{"formula": "GaN (gallium mononitride)", "case": "Li-on-Ga substitution complexed with a F-on-N substitution, charge 0, atom: Li with 3 N at 1.96 to 1.98 Å and 1 F at 2.23 Å, part of the defect", "xc": "HSE06 ΔSCF on r2SCAN geometries", "remark": "such values missed their lab check, which had only other elements", "Li 1s binding energy minus that of lithium substituting for gallium in charge state -2 [eV]": 1.48}